Calculations on CaHgF<sub>4</sub> (space group Pmmn, no. 59) (temperature: 300) with Boltzmann equation in PET-MAD, on a structure that the potential relaxed and DFT didn't yield a mean lattice thermal conductivity at 300 K by the Boltzmann equation in a learned potential of 2.29 W/(m K), a lattice thermal conductivity in its best direction at 300 K by the Boltzmann equation in a learned potential of 2.59 W/(m K), a lattice thermal conductivity in its worst direction at 300 K by the Boltzmann equation in a learned potential of 1.91 W/(m K), a ratio of the best direction's lattice thermal conductivity to the worst's at 300 K by the Boltzmann equation in a learned potential of 1.36, a mean lattice thermal conductivity with one isotope of each element at 300 K by the Boltzmann equation in a learned potential of 2.30 W/(m K) and a mean width of the phonons, as a share of their frequency, at 300 K by the Boltzmann equation in a learned potential of 7.4 %.
With r2SCAN, from the Fermi surface, we obtain for Th<sub>3</sub>Tc<sub>3</sub>Ga<sub>8</sub> (space group Immm, no. 71) a mean plasma frequency of 2.28 eV.
Calculations on Lu2PdPt (space group Fm-3m) with r2SCAN, from the optical spectrum yield a plasma energy of the free electrons of 6.47 eV.
With r2SCAN+rVV10, we obtain for LaAu5 (space group F-43m) a formation energy of -0.5 eV/atom.